crystal  symmetry  system  functional  result
Hf2IrSi2  -  (100) film, about 8 Å thick (on the ordered crystal's own axes), with Ni for the outermost Ir  DFT (PBEsol)  mean nearest-neighbor separation 2.478 angstrom; vertical height h between the lowest and highest atoms 5.774 angstrom; distance from a substituted site to the nearest host atom in the film 2.217 angstrom
monoclinic Mg3Y4Ru2(110) surface  P2/m, monoclinic  3.4 Å film  r2SCAN meta-GGA  mean nearest-neighbor separation 2.581 angstrom; film thickness measured between the outermost atomic centers 4.337 angstrom; shortest interatomic distance 2.322 angstrom
rhombohedral CoPt2Ni4(11-20) surface  R3m, rhombohedral  3.9 Å film  r2SCAN meta-GGA  mean nearest-neighbor separation 2.410 angstrom; film thickness measured between the outermost atomic centers 2.766 angstrom; shortest interatomic distance 2.220 angstrom
CuAlSe2  P42/m  (101) surface, 4.2 Å film  r2SCAN meta-GGA  mean nearest-neighbor separation 2.252 angstrom; film thickness measured between the outermost atomic centers 2.767 angstrom; shortest interatomic distance 2.226 angstrom
monoclinic V2Ti2O7(010) surface  C2/m, monoclinic  4.3 Å film  r2SCAN meta-GGA  mean nearest-neighbor separation 1.853 angstrom; film thickness measured between the outermost atomic centers 3.107 angstrom; shortest interatomic distance 1.799 angstrom
Sc3ZnN  R-3c  (10-10) surface, 7.1 Å film  r2SCAN meta-GGA  mean nearest-neighbor separation 2.215 angstrom; film thickness measured between the outermost atomic centers 6.552 angstrom; shortest interatomic distance 1.949 angstrom
tetragonal Pd4AuZn5(110) surface  P4/mmm, tetragonal  6.1 Å film  r2SCAN meta-GGA  mean nearest-neighbor separation 2.620 angstrom; film thickness measured between the outermost atomic centers 4.287 angstrom; shortest interatomic distance 2.561 angstrom
CsBr  -  (10-10) film, about 13 Å thick, with K for the outermost Cs  DFT (PBEsol)  mean nearest-neighbor separation 3.398 angstrom; vertical height h between the lowest and highest atoms 9.719 angstrom; distance from a substituted site to the nearest host atom in the film 3.252 angstrom
rhombohedral HfZrCS(11-20) surface  R3m, rhombohedral  6.7 Å film  r2SCAN meta-GGA  mean nearest-neighbor separation 2.263 angstrom; film thickness measured between the outermost atomic centers 5.520 angstrom; shortest interatomic distance 2.129 angstrom
scheelite-type ScVO4  I41/a  (101) surface, 8.8 Å film  HSE06 hybrid DFT  mean nearest-neighbor separation 1.760 angstrom; film thickness measured between the outermost atomic centers 8.071 angstrom; shortest interatomic distance 1.657 angstrom
Pd3Te2  Ibam  (010) surface, 5.5 Å film  r2SCAN meta-GGA  mean nearest-neighbor separation 2.655 angstrom; film thickness measured between the outermost atomic centers 3.315 angstrom; shortest interatomic distance 2.639 angstrom
cubic Mg2NbIr(110) surface  F-43m, cubic  9.0 Å film  r2SCAN meta-GGA  mean nearest-neighbor separation 2.652 angstrom; film thickness measured between the outermost atomic centers 8.910 angstrom; shortest interatomic distance 2.510 angstrom